Calculated properties

[DFT-LDA] ordered Mg₀.₃₇₅Cd₀.₂₅Zn₀.₃₇₅O (Cm), at 12 GPa: electron effective mass m* = 0.21 m0
[r2SCAN+D3(BJ)-ATM] C₆H₄BrNO (P2₁) (remark: doubtful): electron effective mass m* = 3.72 m0
[r2SCAN+rVV10] PO2 (P21/c): electron effective mass m* = 0.92 m0
[rev-vdW-DF2] Bi₂In₂Sb₂S₉ (C2/m): electron effective mass m* = 0.25 m0